aminated (001)-oriented monoclinic HfO2 with surface densities of 3.8 nm⁻² for bridging NH2 and 3.8 nm⁻² for bridging OH, surface Hf atom (bonded to 5 O and N, and to F of the adsorbate; 1.2 Å below the adsorbate-free surface's top heavy atom; one of 2 alike) beside reacted MoF6 (split into F5Mo (on O) and F (on Hf)), surface coverage 0.95 nm⁻² | HSE06 ΔSCF on r2SCAN+rVV10 geometries (remark: its lab check passed, but had no case like this; the surface is metastable, as it has a lower form; its calibration, in a metal, may not carry over; other products may be lower; less sure for a transition metal in a compound) | binding energy E_b of the hafnium 4f7/2 level with respect to the vacuum level of the surface without adsorbates (calibrated to one measured line) 20.65 eV